| Crystal | Case | Method | Remark | Enthalpy at 298 K with respect to the infinitely separated reactants [kJ/mol] |
|---|---|---|---|---|
| gas-phase adduct of MoBr4 with CH3CH2I preceding oxidative addition to form Mo(C2H5)Br4I | on the triplet surface | PBE0-D3(BJ)//ωB97X-D3(BJ) | not checked against measurements | -36.0 |
| reactant adduct in the vapor-phase ligand-exchange step TaH2(CH3O)3 + AlH3 → TaH3(CH3O)2 + AlH2(CH3O) | singlet state | PBE0-D3(BJ)//ωB97X-D3(BJ) | not checked against measurements | -155.7 |
| reactant complex of the gas-phase abstraction Cu(iPr-amd) + NH2 → Cu(CH3CH(CH3)NC(CH2)NCH(CH3)CH3) + NH3 | doublet; iPr-amd: N,N'-diisopropylacetamidinate | ωB97M-V//ωB97X-D3(BJ) | not checked against measurements | -230.8 |
| reactant complex of the gas-phase abstraction ScCp2Cl + H → ScCp2 + HCl | calculated as a doublet | r²SCAN-D4//ωB97X-D3(BJ) | not checked against measurements | -33.8 |
| initial complex formed between In(CH3O)(CH3)2 and CH3OH in the gas phase before protolytic cleavage to In(CH3O)2(CH3) and CH4 | singlet state | PBE0-D3(BJ)//ωB97X-D3(BJ) | not checked against measurements | -64.5 |
| reactant complex of the gas-phase abstraction Ir(Me-amd)(CO)2 + OH → Ir(CH3NC(CH3)NCH2)(CO)2 + H2O | doublet; Me-amd: N,N'-dimethylacetamidinate | r²SCAN-D4//ωB97X-D3(BJ) | not checked against measurements | -136.0 |
| the reactant complex of the gas-phase oxidative addition Ir(Me-amd)(CO) + SiH2Cl2 → IrH(Me-amd)(SiHCl2)(CO) | singlet; Me-amd: N,N'-dimethylacetamidinate | PW6B95-D3(BJ)//ωB97X-D3(BJ) | not checked against measurements | -29.4 |
| reactant complex of the gas-phase reaction Ru(acac)2(CO) + cyclo[NHSiH2NHSiH2] → RuH(cyclo[NSiH2NHSiH2])(acac)2(CO) | singlet; second reactant: a molecular model of a silazane ring of two Si; surface modeled: silicon nitride; acac: acetylacetonate | r²SCAN-D4//ωB97X-D3(BJ) | not checked against measurements; a structure keeps a stray imaginary mode | -113.0 |
| the product complex of the gas-phase ligand exchange Nb(CH3)3Cl2 + Zn(C2H5)2 → Nb(C2H5)(CH3)2Cl2 + Zn(C2H5)(CH3) | singlet | PBE0-D3(BJ)//ωB97X-D3(BJ) | not checked against measurements | -29.7 |
| gas-phase ligand-exchange product complex for Co(acac)2 + SiCl4 → Co(acac)Cl + SiCl3OC(CH3)(CHC(CH3)(O)) | quartet; acac: acetylacetonate | PW6B95-D3(BJ)//ωB97X-D3(BJ) | not checked against measurements | -35.5 |
| the reactant complex of the gas-phase protolysis MoOCl3 + (CH3)3CNH2 → MoO((CH3)3CNH)Cl2 + HCl | doublet | PBE0-D3(BJ)//ωB97X-D3(BJ) | not checked against measurements | -147.7 |
| product complex of the gas-phase abstraction Pt(CH3)2(cod) + O → Pt(CH2)(CH3)(cod) + OH | triplet; cod: 1,5-cyclooctadiene | PW6B95-D3(BJ)//ωB97X-D3(BJ) | not checked against measurements | -89.4 |
| the product complex of the gas-phase reaction Hf(CH3O)(MeCp)2(CH3) + HOSiH2OSiH2OH → Hf(OSiH2OSiH2OH)(MeCp)2(CH3) + CH3OH | singlet; path: proton relay through the neighboring OH; second reactant: a molecular model of a pair of neighbouring silanols; surface modeled: silica | PW6B95-D3(BJ)//ωB97X-D3(BJ) | not checked against measurements | -71.0 |
| the product complex of the gas-phase protolysis Ta((CH3)3CN)(N(CH3)2)3 + HCOOH → Ta((CH3)3CN)(N(CH3)2)2(HCOO) + HN(CH3)2 | singlet | PBE0-D3(BJ)//ωB97X-D3(BJ) | not checked against measurements | -149.0 |
| bound reactant pair Rh(acac)(CO)/HF ahead of the gas-phase oxidative addition to RhH(acac)F(CO) | singlet; acac: acetylacetonate | ωB97M-V//ωB97X-D3(BJ) | not checked against measurements | -61.3 |
| intermediate of the gas-phase protolysis Ru(CH2CHCH2)2(cod) + HI → Ru(CH2CHCH2)(cod)I + CH3CHCH2 | singlet, whose only reacting bonds are the old Ru-C and the new H-C; cod: 1,5-cyclooctadiene | PBE0-D3(BJ)//ωB97X-D3(BJ) | not checked against measurements | 17.0 |